DFT (r2SCAN) predicts that tetragonal SrCo2AsP in I4mm has a mean Bader basin volume (Sr) of 18.3 Å³, a mean Bader basin volume (Co) of 12.4 Å³, a mean Bader basin volume (As) of 22.9 Å³ and a mean Bader basin volume (P) of 20.4 Å³.

r²SCAN+U predicts that monoclinic BaCaFeF7 in P2_1/c has a mean Bader basin volume (Ba) of 24.0 Å³, a mean Bader basin volume (Ca) of 11.6 Å³, a mean Bader basin volume (Fe) of 7.2 Å³ and a mean Bader basin volume (F) of 14.3 Å³.

DFT (r2SCAN) gives tetragonal Sr2RuGaN in P4/mmm a mean Bader basin volume (Sr) of 18.7 Å³, a mean Bader basin volume (Ru) of 26.4 Å³, a mean Bader basin volume (Ga) of 32.9 Å³ and a mean Bader basin volume (N) of 13.1 Å³.

r²SCAN+rVV10 predicts that FrYZnSe3 in Cmcm has a mean Bader basin volume (Fr) of 41.7 Å³, a mean Bader basin volume (Y) of 14.9 Å³, a mean Bader basin volume (Zn) of 14.3 Å³ and a mean Bader basin volume (Se) of 37.1 Å³.

r²SCAN+rVV10 gives cubic MgSc5Se8 in F-43m a mean Bader basin volume (Mg) of 6.9 Å³, a mean Bader basin volume (Sc) of 11.4 Å³ and a mean Bader basin volume (Se) of 35.5 Å³.

DFT (r2SCAN) gives tetragonal HfRuPdGa in I-4m2 a mean Bader basin volume (Hf) of 12.4 Å³, a mean Bader basin volume (Ru) of 18.8 Å³, a mean Bader basin volume (Pd) of 17.7 Å³ and a mean Bader basin volume (Ga) of 13.4 Å³.

DFT (r2SCAN) predicts that monoclinic Cu2AlSe2S in Cc has a mean Bader basin volume (Cu) of 14.1 Å³, a mean Bader basin volume (Al) of 6.1 Å³, a mean Bader basin volume (Se) of 30.4 Å³ and a mean Bader basin volume (S) of 25.6 Å³.

r²SCAN+rVV10 gives monoclinic NaCl5 in Cm a mean Bader basin volume (Na) of 9.3 Å³ and a mean Bader basin volume (Cl) of 29.4 Å³.

r²SCAN+U+rVV10 gives monoclinic BaCu2MnCl8 in C2/m a mean Bader basin volume (Ba) of 27.8 Å³, a mean Bader basin volume (Cu) of 13.0 Å³, a mean Bader basin volume (Mn) of 10.9 Å³ and a mean Bader basin volume (Cl) of 29.6 Å³.

r²SCAN+U gives monoclinic Ca2YMoO6 in P2_1/c a mean Bader basin volume (Ca) of 11.9 Å³, a mean Bader basin volume (Y) of 12.1 Å³, a mean Bader basin volume (Mo) of 9.3 Å³ and a mean Bader basin volume (O) of 14.0 Å³.

r²SCAN+U gives YbMnSi2O7 in C2 a mean Bader basin volume (Yb) of 12.4 Å³, a mean Bader basin volume (Mn) of 8.2 Å³, a mean Bader basin volume (Si) of 2.8 Å³ and a mean Bader basin volume (O) of 14.2 Å³.

DFT (r2SCAN) gives cubic ScZr3O in Pm-3m a mean Bader basin volume (Sc) of 13.2 Å³, a mean Bader basin volume (Zr) of 23.5 Å³ and a mean Bader basin volume (O) of 10.5 Å³.

DFT (r2SCAN) predicts that tetragonal Li4AuTl3 in P4/mmm has a mean Bader basin volume (Li) of 3.7 Å³, a mean Bader basin volume (Au) of 31.2 Å³ and a mean Bader basin volume (Tl) of 35.3 Å³.

DFT (r2SCAN) gives monoclinic YAgW2O8 in P2/c a mean Bader basin volume (Ag) of 16.8 Å³, a mean Bader basin volume (Y) of 12.3 Å³, a mean Bader basin volume (W) of 9.2 Å³ and a mean Bader basin volume (O) of 13.2 Å³.

DFT (r2SCAN) gives tetragonal Zr12AgAl3 in P4/mmm a mean Bader basin volume (Zr) of 19.7 Å³, a mean Bader basin volume (Ag) of 26.7 Å³ and a mean Bader basin volume (Al) of 24.3 Å³.

DFT (r2SCAN) gives tetragonal LaIrAuGa2 in P4/nmm a mean Bader basin volume (La) of 21.4 Å³, a mean Bader basin volume (Ir) of 25.4 Å³, a mean Bader basin volume (Au) of 23.7 Å³ and a mean Bader basin volume (Ga) of 14.6 Å³.